Simulation summary

According to r²SCAN, Ta2V3Cr (space group R-3m) has a ρ of 10.74 g/cc, a mean nearest-neighbor separation of 2.616 Å, a unit-cell parameter a of 5.020 Å, a lattice constant c of 12.04 Å and a ⟨d⟩ from the Ta site to its 16 NNs of 2.956 Å. At the r²SCAN level, Mg2ScAu (space group F-43m) shows a ρ of 6.299 g/cc, a mean nearest-neighbor separation of 2.919 Å, a unit-cell parameter a of 6.741 Å and a ⟨d⟩ from the Au site to its 8 NNs of 2.919 Å. At the r²SCAN level, NiAs-type AlAs (space group P63/mmc) shows a ρ of 4.684 g/cc, a mean nearest-neighbor separation of 2.625 Å, a unit-cell parameter a of 3.761 Å, a lattice constant c of 5.897 Å and a shortest interatomic distance involving Al of 2.625 Å. Experiment gives AlAs (F-43m) a density of 3.73 g/cm³ (300 K). According to r²SCAN, CaMgS2 (space group Cmcm) has a ρ of 2.394 g/cc, a mean nearest-neighbor separation of 2.523 Å, a unit-cell parameter a of 4.065 Å, a b lattice parameter of 15.87 Å, a lattice constant c of 5.530 Å and a shortest interatomic distance involving Mg of 2.407 Å.